Calculated properties

* K₂H₄CoSe₂O₁₀ [P1̄], fixed K₂H₄CoS₂O₁₀ cell: DFT-HSE06 optical reflectivity at a wavelength of 589 nm 6.325 %, refractive index n (λ = 589 nm) 1.672, extinction coefficient k at 589 nm 0.000, refractive index n (λ = 193 nm) 1.906, extinction coefficient k at 193 nm 0.122
* GaSb₃S₃Te₃ [Pm], -1.5% axial strain along [010] at fixed cross-section: r2SCAN+D3(BJ) optical reflectivity at a wavelength of 589 nm 54.21 %, refractive index n (λ = 589 nm) 4.626, extinction coefficient k at 589 nm 2.959, refractive index n (λ = 193 nm) 1.201, extinction coefficient k at 193 nm 1.727
* Fe₄Co₃NiB₄ [Amm2]: DFT-PBEsol (remark: doubtful: two programs disagree under PBEsol) optical reflectivity at a wavelength of 589 nm 56.35 %, extinction coefficient k at 589 nm 3.422, extinction coefficient k at 193 nm 1.940
* V2Ni7 [C2/m], on the lattice of Ta2Ni7: DFT-PBEsol optical reflectivity at a wavelength of 589 nm 70.59 %, refractive index n (λ = 589 nm) 2.955, extinction coefficient k at 589 nm 4.954, refractive index n (λ = 193 nm) 0.954, extinction coefficient k at 193 nm 2.129
* Ni₅TlAs [P4/mmm]: DFT-r2SCAN optical reflectivity at a wavelength of 589 nm 60.63 %, refractive index n (λ = 589 nm) 2.305, extinction coefficient k at 589 nm 3.535, refractive index n (λ = 193 nm) 1.685, extinction coefficient k at 193 nm 1.829
* Cu₂MnGeS₄ [I4̄2m], (001) in-plane biaxial strain of -1%: DFT-PBEsol optical reflectivity at a wavelength of 589 nm 33.67 %, refractive index n (λ = 589 nm) 3.386, extinction coefficient k at 589 nm 1.089, refractive index n (λ = 193 nm) 1.986, extinction coefficient k at 193 nm 1.641
* TaP [I41md]: SCAN optical reflectivity at a wavelength of 589 nm 47.88 %, refractive index n (λ = 589 nm) 4.186, extinction coefficient k at 589 nm 2.287, refractive index n (λ = 193 nm) 2.688, extinction coefficient k at 193 nm 2.597
* HfSn₂ [Cmcm], under +3% shear between [001] and [010]: DFT (LDA) optical reflectivity at a wavelength of 589 nm 57.71 %, refractive index n (λ = 589 nm) 4.085, extinction coefficient k at 589 nm 3.575, refractive index n (λ = 193 nm) 0.748, extinction coefficient k at 193 nm 2.749
* K₂MgCl₂I₂ [I4/mmm], at a pressure of 1.5 GPa: G0W0+BSE optical reflectivity at a wavelength of 589 nm 9.256 %, refractive index n (λ = 589 nm) 1.875
* ZrTi₂W [P4/mmm]: DFT-r2SCAN optical reflectivity at a wavelength of 589 nm 54.77 %, extinction coefficient k at 589 nm 3.256, refractive index n (λ = 193 nm) 0.841, extinction coefficient k at 193 nm 2.292
* PdNi2AuIn2 [Cmmm]: DFT-r2SCAN optical reflectivity at a wavelength of 589 nm 55.66 %, refractive index n (λ = 589 nm) 2.180, extinction coefficient k at 589 nm 3.091, refractive index n (λ = 193 nm) 1.196, extinction coefficient k at 193 nm 1.716
* CaCu₄P₂ [Cmmm]: DFT-PBEsol optical reflectivity at a wavelength of 589 nm 51.15 %, refractive index n (λ = 589 nm) 2.679, extinction coefficient k at 589 nm 2.898, refractive index n (λ = 193 nm) 1.692, extinction coefficient k at 193 nm 1.827
* Cr₃CoAl₄ [P4/mmm]: DFT-PBEsol optical reflectivity at a wavelength of 589 nm 53.77 %, refractive index n (λ = 589 nm) 3.142, extinction coefficient k at 589 nm 3.167, refractive index n (λ = 193 nm) 2.605, extinction coefficient k at 193 nm 2.289
* LaTiO₃ [P6₃/mmc]: DFT-PBEsol optical reflectivity at a wavelength of 589 nm 3.914 %, refractive index n (λ = 589 nm) 1.363, extinction coefficient k at 589 nm 0.301, refractive index n (λ = 193 nm) 2.108, extinction coefficient k at 193 nm 1.431
* CoPt₂Ni₃Si₆ [P4mm], +1% axial strain along [110] at fixed cross-section: DFT-PBEsol optical reflectivity at a wavelength of 589 nm 50.45 %, refractive index n (λ = 589 nm) 3.532, extinction coefficient k at 589 nm 2.824, refractive index n (λ = 193 nm) 1.843, extinction coefficient k at 193 nm 2.514
* Y₂Zn₁₇ [R3̄m]: optB86b-vdW optical reflectivity at a wavelength of 589 nm 66.14 %, refractive index n (λ = 589 nm) 4.247, extinction coefficient k at 589 nm 4.758, refractive index n (λ = 193 nm) 0.398, extinction coefficient k at 193 nm 2.046
* BiAsSb₂S₃Te₃ [Pm]: MN12-SX optical reflectivity at a wavelength of 589 nm 54.79 %, refractive index n (λ = 589 nm) 5.634, extinction coefficient k at 589 nm 2.417, refractive index n (λ = 193 nm) 0.993, extinction coefficient k at 193 nm 1.760
* CrRh₂Pb [I4/mmm], (001) in-plane biaxial strain of +1%: DFT-PBEsol optical reflectivity at a wavelength of 589 nm 64.40 %, refractive index n (λ = 589 nm) 3.522, extinction coefficient k at 589 nm 4.373, refractive index n (λ = 193 nm) 1.624, extinction coefficient k at 193 nm 1.924
* NbCo₃Si₂ [P4/mmm], fixed NbCo₃Al₂ cell: DFT-r2SCAN optical reflectivity at a wavelength of 589 nm 47.53 %, refractive index n (λ = 589 nm) 3.564, extinction coefficient k at 589 nm 2.517, refractive index n (λ = 193 nm) 2.382, extinction coefficient k at 193 nm 2.292
* Ta3SnO8 [P2], on the lattice of V3SnO8: DFT-r2SCAN optical reflectivity at a wavelength of 589 nm 27.15 %, refractive index n (λ = 589 nm) 2.252, extinction coefficient k at 589 nm 1.337, refractive index n (λ = 193 nm) 2.357, extinction coefficient k at 193 nm 0.948
* CrCo2PdN [P4/mmm], +2.4% uniaxial strain along [001]: MS1 optical reflectivity at a wavelength of 589 nm 46.10 %, refractive index n (λ = 589 nm) 3.076, extinction coefficient k at 589 nm 2.493, refractive index n (λ = 193 nm) 1.348, extinction coefficient k at 193 nm 1.724
* RbCd₄Bi₃ [P4/mmm]: PBEsol+D3(BJ) optical reflectivity at a wavelength of 589 nm 53.90 %, refractive index n (λ = 589 nm) 4.065, extinction coefficient k at 589 nm 3.101, refractive index n (λ = 193 nm) 0.546, extinction coefficient k at 193 nm 1.782
* Cr [Im3̄m], (001) in-plane biaxial strain of -0.5%: OFR2 optical reflectivity at a wavelength of 589 nm 64.09 %, refractive index n (λ = 589 nm) 4.931, extinction coefficient k at 589 nm 4.444, refractive index n (λ = 193 nm) 0.575, extinction coefficient k at 193 nm 2.318; vs lab value: unstrained Cr (Im-3m): refractive index = 3.19 (at 633 nm)
* Nb₈Ta₃AlMo₄ [Pm3̄m]: BEEF-vdW optical reflectivity at a wavelength of 589 nm 59.42 %, refractive index n (λ = 589 nm) 3.130, extinction coefficient k at 589 nm 3.714, refractive index n (λ = 193 nm) 0.869, extinction coefficient k at 193 nm 2.671
* Ir₂CoNiAl₄ [P4/mmm]: OFR2 optical reflectivity at a wavelength of 589 nm 45.82 %, refractive index n (λ = 589 nm) 2.718, extinction coefficient k at 589 nm 2.498, refractive index n (λ = 193 nm) 2.429, extinction coefficient k at 193 nm 1.922
* Sc₂Sn₃N₄ [P3̄m1]: DFT-PBEsol optical reflectivity at a wavelength of 589 nm 29.37 %, refractive index n (λ = 589 nm) 3.035, extinction coefficient k at 589 nm 0.952, refractive index n (λ = 193 nm) 1.661, extinction coefficient k at 193 nm 2.192
* D022 VAl₃, under +3.6% shear between [100] and [001]: DFT-PBEsol optical reflectivity at a wavelength of 589 nm 54.36 %, refractive index n (λ = 589 nm) 5.061, extinction coefficient k at 589 nm 2.760, refractive index n (λ = 193 nm) 0.816, extinction coefficient k at 193 nm 3.072
* FeNi₉Li₂ [P4/mmm]: DFT-PBEsol optical reflectivity at a wavelength of 589 nm 71.16 %, refractive index n (λ = 589 nm) 2.232, extinction coefficient k at 589 nm 4.528, refractive index n (λ = 193 nm) 0.925, extinction coefficient k at 193 nm 1.874
* TiMo₂S₂Se₄ [P3m1]: rMS-RPBEl optical reflectivity at a wavelength of 589 nm 39.40 %, refractive index n (λ = 589 nm) 4.210, extinction coefficient k at 589 nm 0.803, refractive index n (λ = 193 nm) 1.304, extinction coefficient k at 193 nm 2.095
* Zr2TiPd2Ni2As4 [Pm], +3% biaxial strain in the (001) plane, other dimensions held: DFT-PBEsol optical reflectivity at a wavelength of 589 nm 51.74 %, refractive index n (λ = 589 nm) 3.482, extinction coefficient k at 589 nm 2.962, refractive index n (λ = 193 nm) 1.737, extinction coefficient k at 193 nm 2.144
* PdAu₂Zn₂ [R3̄m]: MVS optical reflectivity at a wavelength of 589 nm 75.25 %, refractive index n (λ = 589 nm) 1.183, extinction coefficient k at 589 nm 3.789, refractive index n (λ = 193 nm) 1.332, extinction coefficient k at 193 nm 1.527
* HfZr₂Pt₄As₄ [Pm]: TPSS optical reflectivity at a wavelength of 589 nm 50.75 %, refractive index n (λ = 589 nm) 4.093, extinction coefficient k at 589 nm 2.703, refractive index n (λ = 193 nm) 2.084, extinction coefficient k at 193 nm 2.175